{"formula": "Sc4RhPt2Ag", "sg": "R-3m", "xc": "DFT-r2SCAN", "interband ε2 (0.5 eV)": 121, "interband ε2 (0.75 eV)": 59, "interband ε2 (1 eV)": 25, "interband ε2 (1.25 eV)": 13, "interband ε2 (1.5 eV)": 9.7, "interband ε2 (2 eV)": 8.4}
{"formula": "Ti6CoZn", "sg": "I4/mmm", "xc": "DFT-r2SCAN", "net moment [μB per atom]": 0.00}
{"formula": "Ba4MgZn3", "sg": "P4/mmm", "xc": "DFT-r2SCAN", "states at the Fermi level [per eV per atom]": 0.71}
{"formula": "Sc6TiIn5", "sg": "Cmmm", "xc": "DFT-r2SCAN", "mean Bader charge (Sc) [e]": 1.31, "mean Bader charge (Ti) [e]": -0.06, "mean Bader charge (In) [e]": -1.57}